Calculated properties

According to HSE06 on r²SCAN geometries, a Ga atom (neighbours O at 1.86, 1.87 and 1.89 Å; nearest metal Zn at 2.90 Å; 1.8 Å from the defect) with the most spin in its sphere at an O vacancy holding one H (charge 0; as H on metal; the missing O was bonded to 1 Ga and 2 Zn; nearest metals Zn at 1.7 Å, Ga at 1.8 Å, Zn at 2.1 Å, Zn at 3.1 Å and Zn at 3.2 Å) in amorphous In-Ga-Zn oxide (In:Ga:Zn = 1:1:4) (remark: a learned potential made the glass; it may ionize in a larger cell; this form is never the stable one in HSE06) has a Ns↑ − Ns↓ in the atom's PAW sphere of 0.146 electrons, a l = 1 projected spin population in the atom's PAW augmentation sphere of 0.118 electrons and a spin-up minus spin-down d occupation in the atom's PAW sphere of 0.005 electrons.
According to LAK on r²SCAN geometries, a Zn atom (bonded to 4 O; 3.22 Å from the defect) at interstitial H (charge -1; as H on metal; nearest metals Zn at 1.7 Å, Ga at 1.8 Å, Zn at 2.2 Å, Zn at 3.0 Å and Zn at 3.1 Å) in amorphous GaZnO_x (Ga/Zn = 1/5) (remark: such values missed their lab check; a learned potential made the glass; usually not the lowest form at this charge) has a nuclear quadrupole coupling constant C_Q of ⁶⁷Zn of -22.8 MHz.
At the HSE06-D3(BJ)//r²SCAN+rVV10 level, the etch step *AlCl2 + Cl2(g) → *AlCl2-Cl + Cl (on 1 Al and 1 N), where Cl is shared with Al (Cl2 splitting its Cl-Cl bond; once the site has reacted with 2 Cl2) on unpassivated AlN(10-10) surface (simulation cell with a 0.93 nm² cross-section parallel to the surface) (remark: not checked against measurements; other bonds change too; the product is barely a minimum; the product isn't quite the equation's) shows a reaction energy ΔEr from the isolated reactants to the product of -3.23 eV.
At the G₀W₀@r²SCAN + r²SCAN+rVV10 relaxation energies level, As replacing Ga in GaAlSb2 [P-4m2] (atomically ordered alloy) (remark: a charge may not be stable; spin-orbit coupling matters here, and is left out; not converged with the cell's size; not checked against measurements) shows a (2+/+) level relative to the valence band maximum of 0.17 eV.
At the DFT (PBEsol) level, the band of the torsion of OH bonded to Si (one mode per cell) at the reacting site before the step O-MoCl4* + N2H4 → O-MoCl3(NHNH2)* + HCl (earlier: MoCl5 binds at O-H and loses Cl as HCl) on (101) surface of α-cristobalite SiO2 with 4.9 Q³ silanols/nm² (cell covering 1.6 square nanometres) (remark: such values missed their lab check in r2SCAN+rVV10) shows a harmonic normal-mode frequency of 528 cm^-1.
According to optB88-vdW//rev-vdW-DF2, the reaction Ni(EtCp)* + H* → Ni* + EtCpH* on Al-terminated Ni2Al3(10-11) (EtCpH: 1-ethylcyclopentadiene) (remark: this method puts whole depositions too far uphill) has a ΔE_rxn (species adsorbed separately) of 0.93 eV.
According to harmonic transition-state theory on r²SCAN+rVV10//rev-vdW-DF2, the reaction Si3H8* → SiH3SiHSiH3* + H* on Mo/Si-terminated tetragonal MoSi2(110) (remark: the same calculation in rev-vdW-DF2 missed its lab check on barriers; it probably has a faster way to split) has a reactive sticking coefficient at 300 °C (log10) of 0.0.
At the HSE06 on r²SCAN geometries level, an O atom (bonded to 3 Ga at 1.82 to 2.01 Å) in amorphous InGaO_x (In/Ga = 1/2) (defect-free, melt-quenched sample 5) (remark: such values missed their lab check; a learned potential made the glass) shows a C_Q (e²qQ/h) of ¹⁷O of 4.65 MHz.